Calculated properties

Compound  Symmetry  System  Functional  Result
cristobalite-type BAsO4  I-4  under biaxial strain of -1.2% in the (110) plane  r²SCAN  softest optical mode frequency at q = 0 (negative if unstable) 215.3 cm^-1; directionally averaged lattice thermal conductivity κL at 300 K 41.31 W/m·K; lattice contribution to the thermal conductivity normal to the c axis at 300 K 42.86 W/m·K; c-axis component of the lattice thermal conductivity tensor at 300 K 38.20 W/m·K; isotopically pure lattice thermal conductivity κ_pure at 300 K, averaged over x, y and z 41.42 W/m·K
Pb5S4Se  R-3m  -  GGA-PBEsol  softest optical mode frequency at q = 0 (negative if unstable) 32.95 cm^-1
CsAlSe2  Ama2  at the lattice parameters of CsAlTe2  GGA-PBEsol  softest optical mode frequency at q = 0 (negative if unstable) 12.42 cm^-1; relative permittivity εr (electronic contribution, averaged over directions) 3.339; static refractive index n(0) averaged over directions 1.827
RbNaCdS2  I-4m2  -  GGA-PBEsol  softest optical mode frequency at q = 0 (negative if unstable) 38.01 cm^-1; relative permittivity εr (electronic contribution, averaged over directions) 4.683; static refractive index n(0) averaged over directions 2.164
rock-salt YN  Fm-3m  +1.5% (001) biaxial strain, out-of-plane dimension fixed  vdW-DF  softest optical mode frequency at q = 0 (negative if unstable) 149.1 cm^-1
CsAsTe2  R3m  -  PET-MAD-S 1.6+D3(BJ) (machine-learned potential)  softest optical mode frequency at q = 0 (negative if unstable) 46.07 cm^-1
CsAuS  Cmcm  -  GGA-PBEsol  softest optical mode frequency at q = 0 (negative if unstable) 24.20 cm^-1
Ru2NiAl3  P-3m1  -  optB88-vdW  softest optical mode frequency at q = 0 (negative if unstable) 179.8 cm^-1
Ta2Nb2CN  P3m1  -  PET-OMAD-S (machine-learned potential)  softest optical mode frequency at q = 0 (negative if unstable) 52.46 cm^-1
Na2SrGeI6  R3  at the lattice parameters of Na2SrSnI6  GGA-PBEsol  softest optical mode frequency at q = 0 (negative if unstable) 33.54 cm^-1; relative permittivity εr (electronic contribution, averaged over directions) 4.416; static refractive index n(0) averaged over directions 2.101; birefringence Δn (ne − no) 0.026
Pt2SeS  Fmmm  -  GGA-PBEsol  softest optical mode frequency at q = 0 (negative if unstable) 66.77 cm^-1
Hf2WSn3  R-3m  -  GGA-PBEsol  softest optical mode frequency at q = 0 (negative if unstable) -80.99 cm^-1
Ti2WMoS2Se6  Pmm2  under biaxial strain of -2% in the (010) plane  rVV10  softest optical mode frequency at q = 0 (negative if unstable) 20.21 cm^-1
Co2Zn2Ge  P-3m1  under uniaxial strain of -0.8% in the [11-20] direction  r²SCAN  softest optical mode frequency at q = 0 (negative if unstable) 116.7 cm^-1
ZrAgAl  P-6m2  -  HSE  softest optical mode frequency at q = 0 (negative if unstable) 110.2 cm^-1
La2GaSi3  Pmm2  -  PET-OMAD-S (machine-learned potential)  softest optical mode frequency at q = 0 (negative if unstable) -50.45 cm^-1